{"formula": "CoSc2Mg", "sg": "No. 123", "xc": "PET-OMat-S (machine-learned potential)", "remark": "without LO-TO splitting", "highest phonon wavenumber at q = 0 (without LO–TO splitting) [cm^-1]": 252}
{"formula": "CrNb7", "sg": "No. 139", "xc": "r²SCAN+rVV10", "cell volume per atom [Å³ per atom]": 17.0}